Calculated properties

r2SCAN+rVV10 gives As1 In3 S6 [P-1, no. 2] a formation enthalpy of -0.6 eV atom⁻¹.

GW (G0W0 from r2SCAN) gives InVO4 [Cmcm] (start: r²SCAN) a calculated band gap Eg of 5.4 eV.

hybrid DFT (HSE06) gives Ba1 Rh2 Si9 [C2/c, no. 15] a calculated band gap Eg of 0.3 eV.

DFT (r2SCAN) predicts that Th1 Y3 [P6_3/mmc, no. 194] has a width of the energy window where the principal components of Re ε differ in sign of 0.00 eV, a CIE 1976 a,b chroma of 1, a perceptual lightness L* of 82, an a* (CIE 1976 L*a*b*) of -1, a CIE 1976 colour parameter b* of -1 and a minimum principal-axis plasma energy ħω_p,min of 2.58 eV.